Computed values

## cubic Li3MgPb4 in Im-3m, No. 229
linear response in PBEsol results
λe-ph: 0.85